First-principles data

Within LDA, Ti₃GaO [Cmcm, no. 63] is found to have a bulk modulus B of 178 GPa.

Within r2SCAN+rVV10, ScTa2S6 [C2/m] is found to have a density of 5.35 g/cm³, an energy relative to competing phases of 23 meV atom⁻¹, a cohesive energy of the solid of 5.78 eV per atom and a D(E_F) of 0.36 per eV per atom.

A neutral S vacancy in AgIrS2 [R-3m] (S-rich) was studied in r²SCAN, where its E_form equals 2.5 eV.

Within r2SCANh, Hf₇Zr(CN₂)₄N₈ [P3m1, no. 156] is found to have a cell volume per atom of 12 A^3/atom.